Crystal	System	Method	Remark	Result
clean (0001) face of Al2O3 in the alpha phase	surface Al atom (bonded to 3 O, and to C of the adsorbate; 0.4 Å above the adsorbate-free surface's top heavy atom; one of 3 alike) beside intact adsorbed AlMe3, coverage = 0.73/nm2	HSE06 ΔSCF on r2SCAN+rVV10 geometries	its lab check passed, but had no case like this; its calibration, in a metal, may not carry over; at best metastable, as a reacted form is lower	BE(Al 2p3/2) relative to E_vac of the surface prior to adsorption (single-line experimental calibration) 78.84 eV
(10-10) surface of AlN with one NH2 group bound to each outermost aluminum atom and one hydrogen atom to each outermost nitrogen atom	-	r2SCAN ΔSCF on r2SCAN+rVV10 geometries	its lab check passed, but had no case like this; its calibration, in a metal, may not carry over	EB(Al 2p3/2) (interior site ~6 Å deep, E_vac = 0, calibrated to one experimental line) 77.44 eV
clean (110) surface of RuAl	surface Al atom (bonded to 6 Ru and 3 Al, and to O of the adsorbate; 0.1 Å above the adsorbate-free surface's top heavy atom) beside intact adsorbed SO2, coverage = 1.00/nm2	r2SCAN ΔSCF on r2SCAN+rVV10 geometries	its lab check passed, but had no case like this; its calibration, in a metal, may not carry over	BE(Al 2p3/2) relative to the Fermi edge with single-line experimental calibration 72.31 eV
(101)-oriented α-cristobalite SiO2 with a single-silanol surface concentration of 4.9 × 10¹⁴ cm⁻²	Al atom (in C4H10AlO4; bonded to 2 O, and to 2 O of the surface) of the adsorbed product of the step O-AlMe(OiPr)* + O3 → O-Al(OiPr)(OOOMe)* (earlier: AlMe2(OiPr) monomer binds at O-H and loses Me as CH4), coverage = 0.61/nm2	r2SCAN ΔSCF on r2SCAN+rVV10 geometries	its lab check passed, but had no case like this; its calibration, in a metal, may not carry over; the product may have lower forms	BE(Al 2p3/2) relative to E_vac of the surface prior to adsorption (single-line experimental calibration) 80.28 eV